Calculated properties

HSE06-D3(BJ)//r²SCAN+rVV10 predicts that MoCl5 adsorbed on a full inhibitor layer of (dimethylamino)trimethylsilane (bound by SiMe3(NMe2) + H* → SiC3H9* + C2H7N; 2.7 per nm²) on amorphous Al2O3 with 7.2 OH per nm² (1.11 nm² cell) (remark: not checked against measurements; one patch of a glass that a learned potential made; the slab has a lower form) has a molecular adsorption energy (negative if bound) of -0.83 eV.

r²SCAN ΔSCF on r²SCAN+rVV10 geometries predicts that a surface W atom (bonded to 10 W, and to Si and I of the adsorbate; 0.1 Å above the adsorbate-free surface's top heavy atom; one of 2 alike) beside reacted SiH2I2 (split into SiH2 (on W) and 2 × I (on W)) on bare W(110) (coverage 0.88 per nm²) (remark: its lab check passed, but had no case like this; other products may be lower) has a core-level W 4f7/2 binding energy (from the Fermi level, calibrated to one measured line) of 31.26 eV, a core-level W 4f7/2 binding-energy shift (relative to the substrate's own line) of -0.13 eV, an initial-state part of the W 4f7/2 shift (relative to the substrate's own line) of -0.03 eV and a final-state (screening) part of the W 4f7/2 shift (relative to the substrate's own line) of -0.10 eV.

r²SCAN+rVV10 predicts that the reaction O-H* + SiH2(NHtBu)2 → O-SiH(NHtBu)2* + H2 (first ligand exchange) on a-SiO2 surface with an areal OH density of 4.1 × 10¹⁴ cm⁻² (A_cell = 1.45 nm²) (remark: one patch of a glass that a learned potential made) has a highest occupied level of the slab (before the step, relative to vacuum) of -8.14 eV, a lowest unoccupied level of the slab (before the step, relative to vacuum) of -1.94 eV and a change in the cell's outward dipole (at the transition state, from the surface before the step) of 0.13 e Å.

DD-PBE0 predicts that a substitutional fluorine impurity (F_O) in low-density (5.24 g cm⁻³) amorphous InGaZnO4 (mean value over the sites) (remark: a learned potential made the glass; not checked against measurements; some of its traps are shallow in r2SCAN, and may ionise in a larger cell) has a transition level below conduction band (+1/-1) of 0.02 eV.

r2SCAN predicts that Se_C in cubic diamond (carbon) has a Bader charge of the Se atom (defect charge +2) of 1.13 e, a Bader charge of the Se atom (defect charge +1) of 1.06 e, a Bader charge of the Se atom (defect charge 0) of 1.03 e and a Bader charge of the Se atom (defect charge -1) of 0.87 e.

rev-vdW-DF2 predicts that adsorbed SiClOH on Si-terminated tetragonal MoSi2(112) has a net Bader charge on the adsorbate of -0.02 e, a work function change on adsorption (one adsorbate per 1.24 nm²) of -0.08 eV and a highest harmonic wavenumber of the adsorbate of 3697 cm-1.

HSE06 predicts that Sn_Si in free-standing monolayer MoSi2N4 (remark: such sites, shapes and spins missed their lab check) has a net spin moment (charge -2) of 0.0 μB, a distance from the Sn atom to its nearest neighbour, N (charge -2) of 2.16 Å and a Bader charge of the Sn atom (charge -2) of 1.23 e.

LC-ωPBE-D3(BJ)/SMD//B3LYP-D4 gives the aqueous oxidation of the Si-Si bond of Si(OH)-Si across the dimer of a nine-atom cage cut from Si(100) and capped with H (a cluster model of silicon) by HO2⁻ (3 further explicit waters, etchant at 1 mol/L, multistep oxidation) (remark: this method missed its lab check) a Gibbs energy of the reactant complex relative to the separated reactants (25 °C) of -19.6 kJ/mol, a Gibbs energy of the first transition state relative to the separated reactants (Si-O forms, 25 °C) of 22.8 kJ/mol, a Gibbs energy of the intermediate relative to the separated reactants (adduct, 25 °C) of 7.3 kJ/mol, a Gibbs energy of the second transition state relative to the separated reactants (Si-O forms, Si-Si breaks, O-O breaks and H transfer, 25 °C) of 35.5 kJ/mol and a Gibbs energy of the product complex relative to the separated reactants (25 °C) of -503.4 kJ/mol.